Computed values

At the HSE06 level, the (100) surface of SnCuAg<sub>2</sub>Se<sub>4</sub> (I-4) (11.7 Å thick) (remark: doubtful: it includes the strain energy of another functional's geometry) shows a surface formation energy of 0.4 J/m2.
According to PBEsol, BiInSn<sub>4</sub>Ni<sub>6</sub> (Amm2) has an atomic volume of 17 Å^3/atom.
According to rVV10, PtTiSe<sub>3</sub>Te (Cm) (remark: doubtful: it relaxed to a cell whose proportions differ from the given one's by over 8%) has an atomic volume of 24 Å^3/atom.
At the PBEsol level, the (11-20) surface of Zr<sub>3</sub>O (P6<sub>3</sub>22) (5.6 Å thick) shows a mean density of states in a window of roughly ±0.2 eV centred on E<sub>F</sub> of 1.201 states/eV per atom.
According to PBEsol, a neutral Zn vacancy (site 4 of 4) in Zn4S3Te (R3m) (32-atom cell, from the pure elements) (remark: doubtful) has a formation energy E<sub>f</sub> of 2.8 eV.
At the PET-OMat-S (machine-learned potential) level, a neutral S vacancy (site 3 of 5) in Sn4S5Te3 (P3m1) (36-atom cell, from the pure elements) (remark: doubtful: it includes the strain energy of another functional's geometry) shows a formation energy E<sub>f</sub> of 1.7 eV.
At the r²SCAN level, the (10-10) surface of diindium sulfide (P31m) (17.1 Å thick) shows a conduction band minimum below the vacuum level of 4.0 eV.
According to HSE06, the (10-10) surface of PdCoRh<sub>2</sub>Sc<sub>4</sub> (R-3m) (6.5 Å thick) has a mean density of states in a window of roughly ±0.2 eV centred on E<sub>F</sub> of 0.422 states/eV per atom.